DFT results

According to PBEsol on HSE06 geometries, a Mg_Zn-V_Zn pair in wurtzite ZnO (#186) (charge +1, spin 3/2, about Cs symmetry, nucleus: Mg with 4 O at 1.92 to 1.98 Å, part of the defect, 4.74 Å from the atom with the most spin) has a CQ(²⁵Mg) of -4.17 MHz and a N↑ − N↓ in the atom's Voronoi cell of 0.000 electrons.

At the PBEsol on HSE06 geometries level, the Mg_C defect in C (#227) (charge -1, spin 1/2, about C3v symmetry, nucleus: Mg with 12 C at 1.83 to 2.57 Å, part of the defect, 1.88 Å from the atom with the most spin) (remark: not a gapped ground state in this method) shows a CQ(²⁵Mg) of 16.8 MHz and a N↑ − N↓ in the atom's Voronoi cell of 0.067 electrons.

According to DD-PBE0 on HSE06 geometries, a F_O-Mg_Si pair in alpha-quartz SiO2 (#154) (charge 0, spin 1/2, about C1 symmetry, nucleus: Mg with 3 O at 1.82 to 1.99 Å and 1 F at 1.95 Å, part of the defect, 1.99 Å from the atom with the most spin) (remark: HSE06, which gave the structure, may spread the hole too far) has a CQ(²⁵Mg) of -24.9 MHz and a N↑ − N↓ in the atom's Voronoi cell of -0.003 electrons.

At the r²SCAN on HSE06 geometries level, a V_O-V_O pair in MgO (magnesium oxide) (#225) (charge +1, spin 1/2, about D2h symmetry, nucleus: Mg with 5 O at 2.03 to 2.10 Å, with the most spin, mean of 4 alike) shows a CQ(²⁵Mg) of 4.48 MHz and a N↑ − N↓ in the atom's Voronoi cell of 0.102 electrons.

According to PBEsol on HSE06 geometries, a Mg_Ga-V_O pair in beta-Ga2O3 (charge 0, spin 1/2, on the O site with 3 Ga at a mean 1.91 Å and the Ga site with 6 O at a mean 2.00 Å, about C1 symmetry, nucleus: Mg with 5 O at 1.96 to 2.11 Å, part of the defect, 3.45 Å from the atom with the most spin) (remark: this charge is never the stable one) has a CQ(²⁵Mg) of 12.6 MHz and a N↑ − N↓ in the atom's Voronoi cell of 0.051 electrons.

At the PBEsol on HSE06 geometries level, the Mg_Ga defect in α-GaN (charge 0, spin 1/2, about C1 symmetry, nucleus: Mg with 4 N at 2.03 to 2.05 Å, part of the defect, 2.05 Å from the atom with the most spin) (remark: may not be the lowest state of this charge; the cell is far too small for this state; not a gapped ground state in this method) shows a CQ(²⁵Mg) of -0.97 MHz and a N↑ − N↓ in the atom's Voronoi cell of 0.002 electrons.

At the r²SCAN on HSE06 geometries level, a Mg_In-V_In pair in bixbyite In2O3 (charge -1, spin 1/2, on the In site with 6 O at a mean 2.18 Å and the In site with 6 O at a mean 2.19 Å, about C1 symmetry, nucleus: Mg with 5 O at 2.05 to 2.15 Å, part of the defect, 2.52 Å from the atom with the most spin) shows a CQ(²⁵Mg) of 7.61 MHz and a N↑ − N↓ in the atom's Voronoi cell of 0.000 electrons.

At the PBEsol on HSE06 geometries level, the Mg_Ti defect in rutile TiO2 (#136) (charge -1, spin 1/2, about Cs symmetry, nucleus: Mg with 6 O at 2.03 to 2.08 Å, part of the defect, 2.08 Å from the atom with the most spin) (remark: this charge is never the stable one) shows a CQ(²⁵Mg) of 2.14 MHz and a N↑ − N↓ in the atom's Voronoi cell of -0.002 electrons.

According to PBEsol on HSE06 geometries, a Mg_Al-H_i pair in α-Al2O3 (charge +2, spin 1, about C1 symmetry, nucleus: Mg with 6 O at 1.89 to 2.18 Å, part of the defect, 3.32 Å from the atom with the most spin) has a CQ(²⁵Mg) of 11.4 MHz and a N↑ − N↓ in the atom's Voronoi cell of 0.000 electrons.

According to r²SCAN on HSE06 geometries, Mg on Zn's site next to interstitial O in InGaZnO4 (P2/m) (Ga and Zn ordered in rows, charge +1, spin 1/2, about Cs symmetry, nucleus: Mg with 6 O at 1.97 to 2.13 Å, part of the defect, 2.12 Å from the atom with the most spin) has a CQ(²⁵Mg) of 4.66 MHz and a N↑ − N↓ in the atom's Voronoi cell of -0.004 electrons.

According to hybrid DFT (HSE06), the Mg_Si defect in 4H-SiC (#186) (4H polytype, charge 0, spin 1, on the quasi-cubic site of Si, about Cs symmetry, nucleus: Mg with 4 C at 2.06 to 2.15 Å, part of the defect, 2.15 Å from the atom with the most spin) has a CQ(²⁵Mg) of -14.6 MHz, an EFG asymmetry parameter η of 0.23, a N↑ − N↓ in the atom's Voronoi cell of 0.098 electrons, a local s-channel spin population (PAW-sphere projection) of -0.007 electrons, a p contribution to the site's PAW-sphere spin magnetisation of 0.035 electrons and a d-orbital spin population in the atom's PAW sphere of 0.013 electrons.

At the PBEsol on HSE06 geometries level, the Mg_Si defect in beta-Si3N4 (charge 0, spin 1, about Cs symmetry, nucleus: Mg with 4 N at 1.91 to 2.02 Å, part of the defect, 1.98 Å from the atom with the most spin) (remark: the sign means little, as η is near 1) shows a CQ(²⁵Mg) of -8.63 MHz.

According to hybrid DFT (HSE06), a Mg_Hf-V_O pair in baddeleyite-type HfO2 (charge -1, spin 1/2, on the O site with 3 Hf at a mean 2.08 Å, about C1 symmetry, nucleus: Mg with 6 O at 2.03 to 2.33 Å, part of the defect, 4.15 Å from the atom with the most spin) has a CQ(²⁵Mg) of 8.01 MHz, an EFG asymmetry parameter η of 0.16, a N↑ − N↓ in the atom's Voronoi cell of 0.068 electrons, a local s-channel spin population (PAW-sphere projection) of 0.002 electrons, a p contribution to the site's PAW-sphere spin magnetisation of 0.002 electrons and a d-orbital spin population in the atom's PAW sphere of 0.001 electrons.

According to DD-PBE0 on HSE06 geometries, the Mg_Sn defect in rutile SnO2 (#136) (charge +1, spin 3/2, about Cs symmetry, nucleus: Mg with 6 O at 1.96 to 2.22 Å, part of the defect, 2.18 Å from the atom with the most spin) (remark: a lower, rearranged state exists; the ground state is unsure) has a CQ(²⁵Mg) of 8.10 MHz and a N↑ − N↓ in the atom's Voronoi cell of -0.011 electrons.

According to DD-PBE0 on HSE06 geometries, the Mg_Hf defect in HfZrO4 (hafnium zirconium oxide) (#7) (polar orthorhombic phase, Hf and Zr in alternate (001) planes, charge -1, spin 1/2, about C1 symmetry, nucleus: Mg with 6 O at 2.10 to 2.21 Å, part of the defect, 2.11 Å from the atom with the most spin) has a CQ(²⁵Mg) of 4.72 MHz and a N↑ − N↓ in the atom's Voronoi cell of -0.004 electrons.

According to DD-PBE0 on HSE06 geometries, the Mg_Ti defect in tetragonal SrTiO3 (#140) (charge -1, spin 1/2, about C1 symmetry, nucleus: Mg with 6 O at 2.02 to 2.10 Å, part of the defect, 2.1 Å from the atom with the most spin) (remark: this charge is never the stable one; some of the distortion may be the host's own) has a CQ(²⁵Mg) of 3.19 MHz and a N↑ − N↓ in the atom's Voronoi cell of 0.003 electrons.